We ran PBEsol on RbNbNCl (space group P-6m2) and found that its formation energy from the elements is -0.53 eV/atom. When ZnSnN2 (space group Ima2) is calculated with SevenNet-l3i5 (machine-learned potential), the formation energy from the elements is 0.35 eV/atom. We ran LDA on Y3Sc2Ga3N8 (space group Cm) and found that its volume is 12.2 Å³/atom. When ordered Sn0.375Ge0.625 (space group P-43m) is calculated with MACE-MPA-0 (machine-learned potential), the formation energy from the elements is 0.04 eV/atom. We ran LAK on ZnCdSn2O6 (space group R3) (+3.6% uniaxial strain along [0001]) and found that its calculated band-gap energy is 1.89 eV. We ran rev-vdW-DF2 on AgCuSn2 (space group P4mm) and found that its density ρ is 8.265 g/cm³, its mean nearest-neighbor separation is 2.818 Å, its cell parameter a is 3.208 Å, its lattice parameter c is 7.980 Å and its mean distance between the tin site and the 13 closest atoms is 3.255 Å. We ran MACE-MPA-0 (machine-learned potential) on PbZn3Se2Te2 (space group Cm) and found that its formation energy from the elements is -0.46 eV/atom. When PbZnSeTe (space group Fmmm) is calculated with revPBE (remark: without LO-TO splitting), the highest optical phonon frequency at Γ is 143 1/cm.